elementary step O2* → 2O* on Ir(211) in the presence of 1.8 CH2CHCH2* per nm², 1.09 nm² cell by optB88-vdW//rev-vdW-DF2 (remark: the same calculation in rev-vdW-DF2 missed its lab check on clean surfaces' barriers; any barrier to entering the layer is left out; no saddle was found on the path) => maximum energy along the proposed reaction path, relative to the gas-phase reactant -2.63 eV
the reaction AlH2(EtCp)* → AlH2* + (EtCp)* on Al-terminated NiAl(100) by RPBE//rev-vdW-DF2 (remark: the barrier may be far too high, as the top wasn't joined to the reactant; no saddle, as the path falls straight to the products) => maximum energy along the proposed reaction path, relative to the gas-phase reactant -1.58 eV